{"formula": "gas-phase dissociation SnMe(NMe2)2 → SnMe(NMe2) + NMe2", "xc": "ωB97M-V//ωB97X-D3(BJ)", "remark": "not checked against measurements", "dissociation energy at 0 K [eV]": 1.01}
{"formula": "gas-phase dissociation Hmmp → CH3OCH2C(CH3)2 + OH", "case": "parent molecule: 1-methoxy-2-methyl-2-propanol", "xc": "B2GP-PLYP-D3(BJ)//ωB97X-D3(BJ)", "remark": "not checked against measurements", "dissociation energy at 0 K [eV]": 4.04}
{"formula": "gas-phase dissociation SbMe2(NHMe) → SbMe(NHMe) + CH3", "xc": "r2SCAN-D4//ωB97X-D3(BJ)", "remark": "not checked against measurements", "dissociation energy at 0 K [eV]": 2.20}
{"formula": "the gas-phase dissociation SnEt3Cl → SnEt3 + Cl", "xc": "ωB97M-V//ωB97X-D3(BJ)", "remark": "not checked against measurements", "dissociation energy at 0 K [eV]": 4.31}
{"formula": "gas-phase dissociation CHCl=CHCl → CHCl + CHCl", "case": "parent molecule: (Z)-1,2-dichloroethylene", "xc": "r2SCAN-D4//ωB97X-D3(BJ)", "remark": "not checked against measurements; a ground state's spin is unsure", "dissociation energy at 0 K [eV]": 6.44}
{"formula": "gas-phase dissociation Hacnac → CH3NHC(CH3)CHCO + CH3", "case": "parent molecule: 4-methylamino-3-penten-2-one", "xc": "CCSD(T)//ωB97X-D3(BJ)", "remark": "not checked against measurements", "dissociation energy at 0 K [eV]": 3.65}
{"formula": "gas-phase dissociation GaMe(NCO) → GaMe + NCO", "xc": "B2GP-PLYP-D3(BJ)//ωB97X-D3(BJ)", "remark": "not checked against measurements", "dissociation energy at 0 K [eV]": 3.04}
{"formula": "gas-phase dissociation PH2(SiMe3) → PH2 + SiMe3", "xc": "r2SCAN-D4//ωB97X-D3(BJ)", "remark": "not checked against measurements", "dissociation energy at 0 K [eV]": 3.01}
{"formula": "gas-phase bond fission of TiHF2 yielding TiF2 + H", "xc": "ωB97M-V//ωB97X-D3(BJ)", "remark": "not checked against measurements", "dissociation energy at 0 K [eV]": 2.79}
{"formula": "the gas-phase dissociation c-C4H7F → C4H7 (SMILES [CH]1CCC1) + F", "case": "parent molecule: fluorocyclobutane", "xc": "B2GP-PLYP-D3(BJ)//ωB97X-D3(BJ)", "remark": "not checked against measurements", "dissociation energy at 0 K [eV]": 4.89}
{"formula": "the gas-phase dissociation Mo(C2H4)(CO)5 → Mo(C2H4)(CO)4 + CO", "xc": "ωB97M-V//ωB97X-D3(BJ)", "remark": "not checked against measurements", "dissociation energy at 0 K [eV]": 1.39}
{"formula": "the gas-phase dissociation TaOF3 → TaOF2 + F", "xc": "ωB97M-V//ωB97X-D3(BJ)", "remark": "not checked against measurements", "dissociation energy at 0 K [eV]": 6.53}
{"formula": "the gas-phase dissociation SiH2I → SiHI + H", "xc": "CCSD(T)//ωB97X-D3(BJ)", "remark": "not checked against measurements", "dissociation energy at 0 K [eV]": 2.49}
{"formula": "gas-phase dissociation Hdmap → dmap + H", "case": "parent molecule: 1-dimethylamino-2-propanol, dmap: 1-dimethylamino-2-propoxyl radical", "xc": "r2SCAN-D4//ωB97X-D3(BJ)", "remark": "not checked against measurements", "dissociation energy at 0 K [eV]": 4.04}
{"formula": "vapor-phase TiF3(NH3) splitting into neutral TiF3 and NH3 fragments", "xc": "CCSD(T)//ωB97X-D3(BJ)", "remark": "not checked against measurements", "dissociation energy at 0 K [eV]": 1.06}
{"formula": "gas-phase dissociation SiH3(OiPr) → SiH3 + OiPr", "xc": "PBE0-D3(BJ)//ωB97X-D3(BJ)", "remark": "not checked against measurements", "dissociation energy at 0 K [eV]": 4.47}
{"formula": "gas-phase dissociation Se(vinyl)Cl → Se(vinyl) + Cl", "xc": "r2SCAN-D4//ωB97X-D3(BJ)", "remark": "not checked against measurements", "dissociation energy at 0 K [eV]": 2.54}
{"formula": "gas-phase bond fission of N2O yielding NO + N", "case": "parent molecule: nitrous oxide", "xc": "B2GP-PLYP-D3(BJ)//ωB97X-D3(BJ)", "remark": "not checked against measurements", "dissociation energy at 0 K [eV]": 4.95}
{"formula": "gas-phase bond fission of SnHBr3 yielding SnBr3 + H", "xc": "r2SCAN-D4//ωB97X-D3(BJ)", "remark": "not checked against measurements", "dissociation energy at 0 K [eV]": 2.65}
{"formula": "gas-phase dissociation CuCp(C2Me2) → CuCp + MeC≡CMe", "case": "C2Me2: 2-butyne", "xc": "PBE0-D3(BJ)//ωB97X-D3(BJ)", "remark": "not checked against measurements", "dissociation energy at 0 K [eV]": 1.75}
{"formula": "the gas-phase dissociation AlBr3(OMe2) → AlBr3 + Me2O", "xc": "CCSD(T)//ωB97X-D3(BJ)", "remark": "not checked against measurements", "dissociation energy at 0 K [eV]": 1.38}
{"formula": "the gas-phase dissociation Ga(NH2) → Ga + NH2", "xc": "B2GP-PLYP-D3(BJ)//ωB97X-D3(BJ)", "remark": "not checked against measurements", "dissociation energy at 0 K [eV]": 3.69}
{"formula": "vapor-phase Co(SiH3)(CO)3 splitting into neutral Co(SiH3)(CO)2 and CO fragments", "xc": "B2GP-PLYP-D3(BJ)//ωB97X-D3(BJ)", "remark": "not checked against measurements; the double hybrid and the other functionals disagree; a ground state's spin is unsure", "dissociation energy at 0 K [eV]": 3.43}
{"formula": "gas-phase dissociation ZnMe2(NH3) → ZnMe(NH3) + CH3", "xc": "CCSD(T)//ωB97X-D3(BJ)", "remark": "not checked against measurements", "dissociation energy at 0 K [eV]": 3.25}
{"formula": "Si + CF3 dissociation channel of the isolated Si(CF3) molecule", "xc": "PBE0-D3(BJ)//ωB97X-D3(BJ)", "remark": "not checked against measurements", "dissociation energy at 0 K [eV]": 2.72}
{"formula": "gas-phase dissociation tfac → CH3C(O)CHCCF3 + O", "case": "parent molecule: the neutral radical of the trifluoroacetylacetonato ligand", "xc": "B2GP-PLYP-D3(BJ)//ωB97X-D3(BJ)", "remark": "not checked against measurements", "dissociation energy at 0 K [eV]": 5.31}
{"formula": "the gas-phase dissociation SiMeCl → SiMe + Cl", "xc": "B2GP-PLYP-D3(BJ)//ωB97X-D3(BJ)", "remark": "not checked against measurements", "dissociation energy at 0 K [eV]": 4.48}
{"formula": "the gas-phase dissociation InH3(PMe3) → InH3 + PMe3", "xc": "r2SCAN-D4//ωB97X-D3(BJ)", "remark": "not checked against measurements", "dissociation energy at 0 K [eV]": 0.94}
{"formula": "the gas-phase dissociation Hdmap → (CH3)2NCH2C(CH3)OH + H", "case": "parent molecule: 1-dimethylamino-2-propanol", "xc": "CCSD(T)//ωB97X-D3(BJ)", "remark": "not checked against measurements", "dissociation energy at 0 K [eV]": 3.92}
{"formula": "the gas-phase dissociation AsH2Ph → AsHPh + H", "xc": "B2GP-PLYP-D3(BJ)//ωB97X-D3(BJ)", "remark": "not checked against measurements", "dissociation energy at 0 K [eV]": 2.93}
{"formula": "gas-phase bond fission of ZnFI yielding ZnF + I", "xc": "PBE0-D3(BJ)//ωB97X-D3(BJ)", "remark": "not checked against measurements", "dissociation energy at 0 K [eV]": 3.23}
{"formula": "the gas-phase dissociation RuHCl2 → RuHCl + Cl", "xc": "ωB97M-V//ωB97X-D3(BJ)", "remark": "not checked against measurements; a ground state's spin is unsure", "dissociation energy at 0 K [eV]": 3.81}